Calculated properties

CH$_3$* on Pt(111) | optB88-vdW//rev-vdW-DF2 (remark: the same calculation in rev-vdW-DF2 missed its lab check on binding energies) | harmonic free energy of adsorption at 10 Pa (200 °C): -1.05 eV | harmonic free energy of adsorption at 10 Pa (300 °C): -0.83 eV | harmonic free energy of adsorption at 10 Pa (400 °C): -0.60 eV
a free-standing (100) film of 6 cation layers cut from non-polar orthorhombic (Pbcn) Hf0.5Zr0.5O2, indexed on a 4.9 × 5.7 × 5.2 Å cell, Hf and Zr in alternate planes, with 1 H2O taken up on each face per 30 Å² cell | HSE06 on r²SCAN+rVV10 geometries (remark: not checked against measurements; sensitive to the arrangement of H; the k-mesh can miss a band edge) | ionisation energy (mean of both faces): 7.55 eV | electron affinity (mean of both faces): 2.08 eV | calculated band gap (counting any surface states): 5.48 eV
Al(Me-amd)(CH3)2 adsorbed on Al/Ni-terminated NiAl(110), Me-amd: N,N'-dimethylacetamidinate | rev-vdW-DF2 (remark: this method missed its lab check on binding energies) | harmonic free energy of adsorption at 10 Pa (200 °C): 0.32 eV | harmonic free energy of adsorption at 10 Pa (300 °C): 0.67 eV | harmonic free energy of adsorption at 10 Pa (400 °C): 1.01 eV
Si2N2O on Si(001), O atom (bonded to 2 Si at 1.58 to 1.60 Å with an angle of 149°; 4.6 Å into the amorphous Si2N2O from the interface) in a stack | r²SCAN ΔSCF on HSE06 geometries (remark: atoms' shifts narrowly missed their lab check; one small model of the interface) | core-level O 1s binding-energy shift (relative to the mean line inside the amorphous Si2N2O): -0.08 eV
rutile (TiO$_2$), titanium-site magnesium (Mg$_{Ti}$), charge -1, spin 1/2, about Cs symmetry, nucleus: Mg with 6 O at 2.03 to 2.08 Å, part of the defect, 2.08 Å from the atom with the most spin | DFT-HSE06 (remark: this charge is never the stable one; the isotropic part lacks core polarization) | principal ²⁵Mg hyperfine value (smallest in size): 1.66 MHz | principal ²⁵Mg hyperfine value (middle in size): 2.45 MHz | principal ²⁵Mg hyperfine value (largest in size): 2.51 MHz
the reaction Co(CH3CH(CH2)CH3)Cl* → Co(CH3C(CH2)CH3)Cl* + H* on Al/Co-terminated CoAl(110) | harmonic transition-state theory on rev-vdW-DF2 (remark: this method missed its lab check on barriers; the barrier may be too low, as DFT didn't follow the whole path; the saddle is mainly another motion than the bond's breaking) | log10 of the backward rate constant in s⁻¹ (300 °C, per site at unit coverages): 2.4
substitutional Cl at a lattice site 4.6 Å below the stepped Ir(211) surface | RPBE on rescaled rev-vdW-DF2 geometries (remark: the same calculation in rev-vdW-DF2 missed its lab check on pure metals) | substitution energy (Cl taken from gaseous HCl minus ½ H2, Ir returned to solid Ir): 5.41 eV
a-InZnO (In:Zn = 1:1), O atom (bonded to 3 In; to 4 In without the defect; 3.81 Å from the defect) at interstitial H (charge -1; as a hydroxyl; nearest metals In at 2.6 Å, In at 2.6 Å, Zn at 2.7 Å, In at 2.7 Å and Zn at 2.7 Å) | LAK on r²SCAN geometries (remark: such values missed their lab check; a learned potential made the glass; the structure isn't a minimum in HSE06; it may ionize in a larger cell; metals trap two of the electrons, and in HSE06 such forms are almost never as stable as charge +1; includes a lasting rearrangement of the glass) | quadrupole coupling C_Q of ¹⁷O: 2.11 MHz